First-principles data

r²SCAN with independent particles and HSE06's gap predicts that CsRbBr6 (P21/m) has an electronic permittivity by independent particles of 3.99, a Abbe number of 8.6, a spread of the onset of absorption between polarisations of 0.13 eV and an absorption coefficient at 589 nm of 0.00 per μm. r²SCAN+rVV10 predicts that Sr2BrCl3 (Pn-3m) has a formation energy of -2.8 eV per atom. r2SCAN gives NbO2 (P21/c) (temperature: 300) a share of the heat-carrying phonons' scattering that is by four-phonon collisions at 300 K by the Boltzmann equation in r2SCAN of 3 % and a free path beyond which half of the heat is carried at 300 K by the Boltzmann equation in r2SCAN of 26.7 nm. r²SCAN, harmonic gives Sr4PtO6 (R-3c) (element: Sr) a root-mean-square displacement of Sr along one axis at 298 K by r2SCAN of 0.08 Å. HSE06 predicts that SrHgO2 (R-3m) has a computed band gap of 4.0 eV. r²SCAN with the coupling to phonons gives PtGe2 (Fm-3m) a Sommerfeld coefficient γ in r2SCAN of 4.31 mJ/(mol K²). r²SCAN+rVV10 gives Th2Sb3Se (P4mm) a magnetic moment of 0.0 μB per atom. rev-vdW-DF2 predicts that In2SbP (R3m) has a density of 5.17 g/cm³, an energy above competing phases of 57 meV/atom and a states at Fermi level of 0.06 per eV per atom. r²SCAN+D3 gives barium diazenide (BaN2) (Pnma) a magnetic moment of 0.0 μB per atom. strained cells' stresses (r²SCAN+rVV10) gives MoSeS (P63mc) (temperature: 300, bands: hse06, carriers: holes, doping: 19) a longitudinal modulus, as AMSET was given it of 105 GPa. r2SCAN predicts that NaSbTe2 (R-3m) has a volume of 32 Å³ per atom. r2SCAN predicts that η-TiNi3 (P63/mmc) has a spin polarisation of the current, negative for the minority spin of 0.0 %, a lowest plasma frequency of any direction of 1.87 eV, a highest plasma frequency of any direction of 2.21 eV, a resistivity times mean free path of 48.0 10⁻¹⁶ Ω m², a resistivity times mean free path, along the best axis of 33.2 10⁻¹⁶ Ω m² and a resistivity times mean free path, along the worst axis of 61.9 10⁻¹⁶ Ω m².